Formula, Symmetry, System, Functional, Remark, Result
hexagonal InN (P63mc) in which Si substitutes for 2.78% of the In (dopant concentration 8.9×10²⁰ cm⁻³), -, "periodic dopants in charge state q = 0, undoped lattice parameters from r2SCAN, w/o SOC", HSE06 on r2SCAN geometries, not checked against measurements, Fermi level position with respect to the conduction band edge (EF − Ec) 1.564 eV
"N-doped InSb (F-43m, 2.3×10²⁰ cm⁻³, 1.56% of Sb sites substituted)", -, "neutral dopants in a periodic supercell, lattice constants fixed at the undoped r2SCAN+rVV10 values, without SOC", r²SCAN, not checked against measurements; the doped cell's gap is inverted; the doped cell is a semimetal, "shift of the lowest split CBM level upon doping -0.395 eV; unfolding weight of the lowest-energy CBM sublevel 58 %; E(2nd-lowest split CBM level, doped) − E_CBM(undoped) 0.374 eV; spectral weight of the second-lowest level of the split conduction band edge 37 %"
gaseous MgCpPh, -, name: (cyclopentadienyl)(phenyl)magnesium, PBE0-D3(BJ)//ωB97X-D3(BJ), not checked against measurements, IP_vert 8.24 eV; adiabatic ionization potential 7.67 eV; adiabatic EA 0.18 eV; E(neutral) − E(anion) at the anion's equilibrium geometry 0.78 eV
surface reaction SiH4* → SiH3* + H* over Ir(111) in the presence of 1.9 adsorbed acac groups per nm², -, "1.61 nm² cell, acac: acetylacetonate", r2SCAN+rVV10//rev-vdW-DF2, "the same calculation in rev-vdW-DF2 missed its lab check on clean surfaces' barriers; the path may rise further; any barrier to entering the layer is left out; only an estimate, as no saddle converged", "Ea,app (from the gas-phase reactant) -0.02 eV"
a-HfO2 on a-Al2O3, -, O atom (bonded to 3 Al at 1.77 to 1.84 Å; 3.4 Å from the defect's centre; 4.7 Å into the amorphous Al2O3 from the other interface) at an O vacancy (charge +2; 5.1 Å into the amorphous Al2O3 from the interface) in a stack, HSE, one small model of the interface; includes a wider rearrangement of the stack, "oxygen partial atomic charge (IAO scheme, ground state) -0.89 e"
migration of germanium in the plane of the coincidence interface between Rh(111) and the Ti-terminated (111) face of TiN, -, "lattices matched 16:13 by surface cells, in-plane rotation 13.9°, TiN lattice strained to fit by -0.4% and -0.4%", r²SCAN, "this method missed its lab check; an idealized interface; metastable, as the host can rebuild around the defect", energy of the Ge_Rh–V_Rh pair relative to the most stable Ge state there 1.27 eV
boron arsenide (BAs), F-43m, "substitutional Sb solute on the B site at a coherent (111) twin boundary, rotation twin, charge state 0, relative to the same site in the bulk", r2SCAN (VASP), not checked against measurements, "site energy at 1.1 Å from the fault center toward the anion face (hexagonal stacking) -0.009 eV; E_seg (cubic stacking, 1.7 Å from the fault midplane toward the cation face) -0.389 eV; relative energy of the site in a cubic-stacked layer 3.8 Å from the fault centre towards the anion-terminated face 0.077 eV; E_seg (cubic stacking, 4.5 Å from the fault midplane toward the cation face) 0.020 eV; relative energy of the site in a cubic-stacked layer 6.6 Å from the fault centre towards the anion-terminated face -0.003 eV"
fourth transition state in the aqueous cleavage of the Si-O bond of SiF3-OZr(OH)3 (a cluster model of a silicate of Zr) by water, -, "3 further explicit waters, in pure water, associative path; at this point: H transfer", ωB97M-V/SMD//B3LYP-D4, -, Si-O Wiberg bond order (bond to the leaving group) 0.45; intrinsic atomic orbital partial charge on the central silicon atom 1.94 e; leaving O atom charge (IAO) -0.83 e
isolated Al adatom on Al(111) with 0.25 ML of Pd substituted into the surface layer, -, -, RPBE, the same calculation in r2SCAN+rVV10 missed its lab check on metal adatoms; the added element's arrangement is assumed, "adatom adsorption energy, E_ads = E(slab+atom) − E(slab) − E(atom) -2.823 eV"
barium zirconate (BaZrO3), Pm-3m, "cubic perovskite, uniaxial tension along [111], lateral stresses relaxed", r²SCAN, past the first instability in r2SCAN, dilatation at 22.5% applied strain in tension 11.2 %; dilatation at 25% applied strain in tension 12.7 %; dilatation at 27.5% applied strain in tension 14.1 %; dilatation at 30% applied strain in tension 15.7 %; dilatation at 32.5% applied strain in tension 17.2 %; dilatation at 35% applied strain in tension 18.9 %
amorphous indium zinc oxide with an atomic In:Zn ratio of 1:2, -, "Zn atom (bonded to 4 O; 3.53 Å from the defect) at interstitial H (charge -1; as H on metal; nearest metals Zn at 1.8 Å, In at 2.0 Å, Zn at 2.8 Å, Zn at 3.0 Å and In at 3.0 Å)", HSE06 on r2SCAN geometries, such values missed their lab check; a learned potential made the glass; usually not the lowest form at this charge, ⁶⁷Zn NQCC (C_Q) -15.2 MHz
oxygen vacancy near the SiO2/Si(110) interface, -, "a-SiO2 side, 4.3 Å from interface 1, site with 2 Si nearest neighbors", HISS, one site in one model; the same calculation in HSE06 missed its lab check, effective U for charge state +1 -2.10 eV
"(OH + H)/AlN(10-10) (1 OH per top Al site, 1 H per top N site)", -, "etch step *NH + HI(g) → I (held as an anion, near the surface but with no covalent bond to it) + *NH-H (HI splitting its H-I bond), lateral cell size: 0.93 nm²", RPBE//r2SCAN+rVV10, "not checked against measurements; other bonds change too; the surface is metastable, as it has a lower form", E(product) − E(separated reactants) -0.18 eV
gas-phase oxidative addition TaHCp2 + CH3OH → TaH2(CH3O)Cp2, -, -, ωB97X-D3(BJ), -, Ta partial charge in the first reactant (Hirshfeld scheme) 0.24 e; d(O–H) of the reacting bond in the second reactant 0.96 angstrom; second-reactant Mayer bond order for the O–H bond that undergoes reaction 0.98; charge on the oxygen centre in the second reactant by Hirshfeld partitioning -0.26 e
zinc-blende ZnSe, F-43m, "As on Se's site, charge -1, no free-carrier scattering", PBEsol (partly with r2SCAN force constants) + T-matrix and Boltzmann transport, the same calculation in r2SCAN missed its lab check on dopants that give free carriers; the defect's scattering is probably a little low; the change in the bonds probably reaches beyond the atoms calculated, "κ_lat(300 K) at a defect concentration of 1×10¹⁷ cm⁻³ 18.2 W m-1 K-1; phonon thermal conductivity at 300 K and a defect density of 1 × 10¹⁸ cm⁻³ 18.1 W m-1 K-1; phonon thermal conductivity at 300 K and a defect density of 1 × 10¹⁹ cm⁻³ 18.1 W m-1 K-1; kph (300 K, defect conc. 1e20 cm⁻³) 17.3 W m-1 K-1; κph (T = 300 K, n_def = 1 × 10²¹ cm⁻³) 13.8 W m-1 K-1"
zinc-blende AlAs, F-43m, "Al on As's site, net spin 1 μB at charge -1 and 0 μB at charge -2", HISS + one-dimensional multiphonon theory with HSE06 coupling, "other routes probably dominate; depends on where the coupling is taken; such values missed their lab check badly, and real capture can be far faster", "electron-capture cross section of the -1 charge state at 300 K, direct multiphonon process 4.5e-22 cm²"
monoclinic HfO2, P21/c, "Mg on Hf's site next to Ti on Hf's site, charge 0", r²SCAN, such values missed their lab check, "initial-state O 1s BE shift vs. pristine bulk (one atom at 3.0 Å from the defect center, lower-valued of 2 distinct environments there) -0.42 eV; initial-state O 1s core-level binding energy shift relative to the pristine crystal for an atom 3.0 Å from the defect center (higher value of 2 inequivalent site types at that distance) 0.06 eV; initial-state O 1s core-level binding energy shift relative to the pristine crystal for an atom 3.1 Å from the defect center 2.34 eV; initial-state O 1s core-level binding energy shift relative to the pristine crystal for an atom 3.2 Å from the defect center -0.50 eV; initial-state O 1s core-level binding energy shift relative to the pristine crystal for an atom 3.7 Å from the defect center 0.34 eV; initial-state O 1s core-level binding energy shift relative to the pristine crystal for an atom 3.9 Å from the defect center -0.33 eV"
Ga2O3 (amorphous), -, "Ga atom (bonded to 4 O; to 5 O without the defect; 2.03 Å from the defect) at an O vacancy (charge +2; the missing O was bonded to 3 Ga; nearest metals Ga at 1.9 Å, Ga at 1.9 Å, Ga at 2.0 Å, Ga at 3.1 Å and Ga at 3.2 Å)", r²SCAN, "not checked against measurements; a learned potential made the glass; without the cell's charged background, about 0.2 eV higher per unit of positive charge; with the core hole its sign may differ", "initial-state Ga 1s core-level binding energy shift relative to the Ga average in the defect-free film 0.30 eV; initial-state contribution to the Ga 1s binding energy shift, referenced to the same atom with no defect present 0.14 eV"
amorphous oxide with a metal composition of In:Ga:Zn = 1:3:2, -, "Zn atom (bonded to 4 O; 2.23 Å from the defect) at an O vacancy (charge +2; the missing O was bonded to 2 In, 1 Ga and 1 Zn; nearest metals Zn at 2.2 Å, In at 2.3 Å, In at 2.3 Å, Ga at 2.9 Å and Ga at 3.2 Å)", HSE06 on r2SCAN geometries, such values missed their lab check; a learned potential made the glass, ⁶⁷Zn NQCC (C_Q) -22.9 MHz
Mn-doped wurtzite ZnO with Mn on 25% of cation sites, -, "unstressed, one Zn36Mn12O48 SQS, uniform polarity inversion across the flat-layer hexagonal state", r2SCAN+rVV10, "not checked against measurements; an electronic state is unsure; a structure has almost no gap, so the k-mesh may be too coarse", "polarisation switching barrier 80.7 meV per formula unit; energy of the switched state referenced to the as-built state, dopants staying on the same sites 0.1 meV per formula unit"
"HfSSe-on-HfS2 bilayer, AbC AbC stacked, with the HfSSe layer ordered S-Hf-Se upward", -, "stacking listed bottom to top, anions in uppercase, layers strained to a common in-plane lattice constant", rev-vdW-DF2, not checked against measurements, absolute VBM position (referenced to the vacuum above) -5.839 eV; conduction band edge with respect to the vacuum level above the slab -5.326 eV
amorphous In-Ga oxide (In:Ga = 2:1), -, "O atom (neighbours In at 2.11 Å (which has 6 O), In at 2.18 Å (4 O), In at 2.24 Å (5 O), In at 2.52 Å (7 O); 3.46 Å from the defect) at an O vacancy holding one H (charge -1; as H on metal; the missing O was bonded to 2 In and 2 Ga; nearest metals In at 1.6 Å, In at 2.0 Å, Ga at 2.2 Å, Ga at 3.0 Å and Ga at 3.3 Å)", LAK on r2SCAN geometries, "such values missed their lab check; a learned potential made the glass; it may ionize in a larger cell; metals trap two of the electrons, and in HSE06 such forms are almost never as stable as charge +1; includes a lasting rearrangement of the glass", oxygen-17 quadrupolar coupling C_Q 1.71 MHz; asymmetry parameter η of the electric field gradient tensor 0.76
wurtzite GaN, P63mc, "Ca on Ga's site next to Mg on Ga's site, charge 0, spin 1, about C1 symmetry, nucleus: Ca with 4 N at 2.19 to 2.27 Å, part of the defect, 2.23 Å from the atom with the most spin", PBEsol on HSE06 geometries, -, quadrupole coupling constant e²qQ/h of ⁴³Ca -1.94 MHz; atomic spin population (Voronoi partitioning) 0.064 electrons
clean TiN(100) surface after addition of 16.8 Cl/nm², -, "recoil ejection of TiCl3 from the surface, whole TiCl3 group kicked along the outward surface normal, 3 Ti–Cl bonds to the surface, group's Ti atom 1.69 Å below the topmost atom, 0.71 nm² cell, 0 K", r2SCAN molecular dynamics, "not checked against measurements; may be off, as the trajectory didn't conserve energy well", estimated kinetic energy of outward center-of-mass motion of escaped TiCl3 for a recoil of 2.662 eV 0.24 eV
As vacancy in the interface region of Al2O3 on As-terminated In0.5Ga0.5As(001), -, "site 9.7 Å inside In0.5Ga0.5As from interface 1, where the upper (001) face of In0.5Ga0.5As, terminated by As, meets Al2O3, with 2 Ga and 2 In nearest neighbours", HISS, one site in one model; one charge is only metastable; not converged with the cell's size; the same calculation in HSE06 missed its lab check, Fermi level position above the In0.5Ga0.5As VBM where the stable charge state changes between +1 and -1 0.95 eV; Fermi level position above the In0.5Ga0.5As VBM where the stable charge state changes between 0 and -1 0.92 eV; Fermi level position above the In0.5Ga0.5As VBM where the stable charge state changes between -1 and -2 1.41 eV
rutile tin dioxide, -, "vanadium replacing tin, most stable configuration of each charge state", HSE, the supercell may bias an open shell's anisotropy; not checked against measurements, "Fermi level above EV at which the stable charge state changes between +1 and 0, for a hydrostatic volume change of -1.5% 1.137 eV; Fermi level above EV at which the stable charge state changes between +1 and 0, for a hydrostatic volume change of +1.5% 1.118 eV; Fermi level above EV at which the stable charge state changes between +1 and 0, with -2% biaxial strain in the (001) plane 1.113 eV; Fermi level above EV at which the stable charge state changes between +1 and 0, with +2% biaxial strain in the (001) plane 1.186 eV; (+1/0) charge transition level above the VBM at -1% strain under uniaxial stress along [100] 1.122 eV; (+1/0) charge transition level above the VBM at +1% strain under uniaxial stress along [100] 1.129 eV"
gallium arsenide (GaAs), -, "silver replacing gallium (Ag_Ga), net magnetization 2 μB (q = 0), 1 μB (q = -1)", DD-r2SCAN + one-dimensional multiphonon theory with HSE06 coupling, "the carrier changes its orbital on the way; from an extrapolated curve; other routes probably dominate; such values missed their lab check badly, and real capture can be far faster", "direct NMP hole capture cross section, 300 K, charge state -1 1.1e-16 cm²"
amorphous oxide with a metal composition of In:Ga:Zn = 2:1:3, -, "O atom (bonded to 2 In, 1 Ga and 1 Zn; 3.47 Å from the defect) at an O vacancy with two H 3.6 and 3.9 Å away (charge +2; as one H on metal and a hydroxyl; the missing O was bonded to 1 In and 3 Zn; the metals nearest to the vacant site are Zn at 1.7 Å, Zn at 2.2 Å, Zn at 2.2 Å, In at 2.5 Å and Zn at 3.0 Å)", r²SCAN, such values missed their lab check; a learned potential made the glass, oxygen-17 quadrupolar coupling C_Q -2.71 MHz; asymmetry parameter η of the electric field gradient tensor 0.87
individual Ni adatom on Mo(110) at +1.5% (tensile) in-plane biaxial strain, -, -, GGA-PBEsol, the same calculation in r2SCAN+rVV10 missed its lab check on metal adatoms, "adatom adsorption energy, E_ads = E(slab+atom) − E(slab) − E(atom) -5.224 eV"
indium phosphide (InP), -, "oxygen–vacancy defect pair (O_P–V_In), charge -1, spin 1/2, about Cs symmetry, nucleus: In with 4 P at 2.55 to 2.57 Å, 2.55 Å from the atom with the most spin", PBEsol on HSE06 geometries, the isotropic part lacks core polarization, indium-115 isotropic HFC constant -71.8 MHz; anisotropic ¹¹⁵In hyperfine interaction constant b (A∥ = a + 2b) -1.40 MHz
amorphous oxide with a metal composition of In:Ga:Zn = 1:1:2, -, "O atom (bonded to 2 In and 1 Zn; 3.96 Å from the defect) at interstitial H (charge -1; as a hydroxyl; nearest metals Zn at 2.5 Å, Zn at 2.5 Å, Zn at 2.7 Å, Ga at 2.8 Å and In at 3.1 Å)", r²SCAN, "not checked against measurements; a learned potential made the glass; it may ionize in a larger cell; metals trap two of the electrons, and in HSE06 such forms are almost never as stable as charge +1; includes a lasting rearrangement of the glass; without the cell's charged background, about 0.2 eV higher per unit of positive charge; with the core hole its sign may differ", "initial-state O 1s core-level binding energy shift relative to the O average in the defect-free film -0.98 eV; initial-state contribution to the O 1s binding energy shift, referenced to the same atom with no defect present -0.04 eV"
amorphous gallium zinc oxide with an atomic Ga:Zn ratio of 1:1, -, "O atom (bonded to 2 Ga and 1 Zn; 2.73 Å from the defect) at interstitial H (charge +1; as a hydroxyl; nearest metals Zn at 2.4 Å, Ga at 2.4 Å, Zn at 2.4 Å, Ga at 2.6 Å and Zn at 3.0 Å)", r²SCAN, "such values missed their lab check; a learned potential made the glass; the sign means little, as η is near 1", oxygen-17 quadrupolar coupling C_Q 4.90 MHz; asymmetry parameter η of the electric field gradient tensor 0.98